When In3Al2NSb4 [R3m] is calculated with MS0 (remark: doubtful: it includes the strain energy of another functional's geometry), the heat of formation is 0.0 eV atom⁻¹.

When PbSiGe2 [C2/m] is calculated with PBEsol, the heat of formation is 0.2 eV atom⁻¹.